DFT results

[DFT (r2SCAN)] CuPd3Ba2Ge4 (#115): energy of formation = -0.57 eV/atom
[r2SCAN+rVV10] Ge2VSe4 (#166): states at the Fermi level = 0.31 per eV per atom
[r2SCAN+U] PuPbLiBr6 (#163): field gradient Vzz (Br) = 14.0 ×10²¹ V/m², field gradient's asymmetry (Br) = 0.84, quadrupole coupling size (Br) = 105 MHz, highest NQR line (Br) = 58.2 MHz
[r2SCAN+U shifted to the HSE06 gap] RuNiBaO6 (#5): refractive index at long wavelengths = 2.84, electronic permittivity = 8.05, refractive index at 589 nm = 3.38, birefringence at long wavelengths = 0.506, birefringence at 589 nm = 1.036, onset of direct absorption at 1 per μm = 1.34 eV
[r2SCAN+rVV10] C5H9N2NaO6 (#2): gap slope with pressure = -80.1 meV/GPa, theoretical gap slope with log volume = 1.56 eV, theoretical least direct gap slope with log volume = 1.43 eV, hydrostatic bulk modulus = 19.5 GPa
[DFT (r2SCAN)] Al3FeTi2 (#194): field gradient Vzz (Al) = -1.51 ×10²¹ V/m², field gradient's asymmetry (Al) = 0.46, quadrupole coupling size (Al) = 5.36 MHz, highest NQR line (Al) = 1.55 MHz
[DFT (r2SCAN)] SnRh2Ca2 (#127): mean Bader basin volume (Ca) = 13.9 Å³, mean Bader basin volume (Rh) = 25.8 Å³, mean Bader basin volume (Sn) = 28.1 Å³
[r2SCAN+rVV10] La3BiPO (P21/m): mean Bader basin volume (La) = 25.5 Å³, mean Bader basin volume (Bi) = 52.5 Å³, mean Bader basin volume (P) = 34.9 Å³, mean Bader basin volume (O) = 14.1 Å³
[DFT (r2SCAN)] Cu5Y4La (#123): wavelength (dip in reflectance) = 480 nm, reflectance (dip in reflectance) = 38 %
[r2SCAN+rVV10] AgTlSbBr6 (#163): states at the Fermi level per eV per atom of its element (Tl 6s) = 0.88, states at the Fermi level per eV per atom of its element (Tl 6p) = 0.034, states at the Fermi level per eV per atom of its element (Ag 4d) = 0.52, states at the Fermi level per eV per atom of its element (Sb 5s) = 0.18, states at the Fermi level per eV per atom of its element (Sb 5p) = 0.075, states at the Fermi level per eV per atom of its element (Br 4p) = 0.45
[r2SCAN+rVV10] HfLi2Br6 (#163): distance to the next valence band = 0.03 eV
[DFT (r2SCAN)] BaSrCa2Pd (P4/mmm): field gradient Vzz (Pd) = 3.44 ×10²¹ V/m², field gradient's asymmetry (Pd) = 0.00, quadrupole coupling size (Pd) = 55.0 MHz, highest NQR line (Pd) = 16.5 MHz